First-principles data

crystal  space group  system  theory  lowest optical phonon at the zone centre (negative if imaginary) [cm⁻¹]
CV2  P-3m1  +5.4% [0001]/[1-100] shear strain  HSE06  179.1